HfO₂ (space group Pca2₁), Lu_Hf center, charge 0, spin 1/2, about C1 symmetry, nucleus: O with 3 Hf at 2.12 to 2.24 Å and 1 O at 2.34 Å, with the most spin / PBEsol on HSE06 geometries (remark: a lower, rearranged state exists; the defect's images may have set the spin's place; the electron may be partly the host's own) / Fermi contact hyperfine coupling a_iso of ¹⁷O: -27.9 MHz / A_dip(¹⁷O) (A∥ = A_iso + 2A_dip): -61.8 MHz / ¹⁷O quadrupole coupling constant: -5.36 MHz / Voronoi spin population of the atom: 0.401 electrons